1. ZrSnS2Se2, sheet, +2% uniaxial strain along a shortest lattice vector, other dimensions held: optB88-vdW (remark: doubtful: the cells may differ in a second way, such as a distortion that only some of them made, so their differences needn't come from the stated change) uniaxial stress (tension positive) 1.039 N/m
2. In2SbAs in P-4m2, at 4 GPa: PBEsol+D3(BJ) volume 29 A^3/atom